Calculated properties

LaLuN2 (P4/mmm) / PET-OMat-S (machine-learned potential) / Hill-averaged shear modulus G_H: 90.98 GPa / E_VRH: 223.8 GPa / elastic modulus C11: 253.6 GPa / elastic modulus C12: 81.54 GPa / elastic modulus C13: 77.28 GPa / elastic modulus C33: 263.8 GPa